Calculated properties

Task: estimate the r2SCAN+rVV10 result for a surface Ru atom (bonded to 6 Al and 4 Ru, and to I of the adsorbate; level with the adsorbate-free surface's top heavy atom; one of 4 alike) beside intact adsorbed TiI4 on clean RuAl(110) (surface coverage 1.00 nm⁻²) (remark: partly dissociated, with a bond stretched by over 18%; at best metastable, as a reacted form is lower).
Answer: minimum Ru–Al bond length 2.52 Å, longest Ru–Al bond length 2.62 Å, lower end of the Ru–Ru bond-length range 2.94 Å, longest Ru–Ru bond 3.03 Å and length of the Ru-I bond to the adsorbed species 2.66 Å